DFT results

calcium-ferrite-type CaGa2O4 (Pnma) by r²SCAN, harmonic => upper limit of the r2SCAN phonon spectrum 679 cm⁻¹, minimum phonon frequency at zone-boundary points that double the primitive cell (r2SCAN, imaginary shown as negative) 64 cm⁻¹, ratio of the frequencies just above and just below the lowest phonon gap in r2SCAN (1 for a gapless spectrum) 1